DFT results

Within r²SCAN, Mg4Nb2O9 [P-3c1, trigonal] is found to have a position of the hole polaron level relative to the valence band edge of 2.15 eV and a STH binding energy of 0.814 eV.

Within r²SCAN, Y2GeO5 [C2/c, monoclinic] is found to have a position of the hole polaron level relative to the valence band edge of 2.47 eV and a STH binding energy of 0.945 eV.

Within r²SCAN, Al2Si2O7 [C2/c, monoclinic] is found to have a position of the hole polaron level relative to the valence band edge of 2.47 eV and a STH binding energy of 0.947 eV.

Within r²SCAN, monazite-type LaAsO4 is found to have a position of the hole polaron level relative to the valence band edge of 2.52 eV, a STH binding energy of 0.90 eV and a depth of the small hole polaron state localised on oxygen of 2.52 eV.